Simulation summary

Q: What does r2SCAN give for an O atom (bonded to 2 In and 2 Zn; 3.68 Å from the defect) at an O vacancy holding one H (charge +1; as H on metal; the missing O was bonded to 1 In, 1 Ga and 1 Zn; nearest metals Ga at 1.5 Å, Zn at 2.4 Å, In at 3.3 Å, Zn at 3.4 Å and Zn at 3.4 Å) in amorphous InGaZnO4 of low density (5.24 g/cm³) (remark: such values missed their lab check; a learned potential made the glass)?
A: The NQCC C_Q for ¹⁷O is 2.51 MHz and the EFG tensor asymmetry is 0.37.